formula	system	functional	remark	shortest Hf–H distance between the molecule and an inhibitor (Hf in the molecule, H in the inhibitor) [Å]	vertical position of the precursor's Hf atom relative to the topmost non-hydrogen atom of the unperturbed layer, positive above [Å]	Q_Bader(adsorbate) [e]
bare (110) face of tungsten	(cyclopentadienyl)trimethoxohafnium adsorbed on a full inhibitor layer of bis(dimethylamino)dimethylsilane (bound by SiMe2(NMe2)2 → SiC4H12N* + C2H6N*; 1.3 per nm²), 1.48 nm² surface unit cell	r2SCAN+rVV10	-	3.32	2.8	-0.02
bare Cu(111)	tetrakis(tert-butoxo)hafnium adsorbed on a full inhibitor layer of ethanol (bound by EtOH → C2H5O* + ½ H2; 4.7 per nm²), less one molecule per cell,, 1.48 nm² cell	r2SCAN+rVV10	-	3.15	3.3	-0.01
bare Ru(0001)	HfCl4 adsorbed on a full inhibitor layer of butylphosphonic acid (bound by BuPO3H2 → PC4H10O3* + ½ H2; 5.7 per nm²), less one molecule per cell,, 1.57 nm² cell	r2SCAN+rVV10	the reference layer relaxed to a lower form	3.07	2.3	-0.05
amorphous HfO₂ film surface with an areal OH density of 6.7/nm²	tetrakis(tert-butoxo)hafnium adsorbed on a full inhibitor layer of aniline (bound by aniline + OH* → C6H6N* + H2O; 4.2 per nm²), 1.19 nm² surface unit cell	r2SCAN+rVV10	crowded by its periodic images; one patch of a glass that a learned potential made	3.35	1.7	0.00
bare TiN(100)	tetrakis(dimethylamido)hafnium adsorbed on a full inhibitor layer of aniline (bound by aniline → C6H6N* + ½ H2; 4.5 per nm²), 1.78 nm² cell	r2SCAN+rVV10	its electronic state is in doubt	3.19	3.8	0.01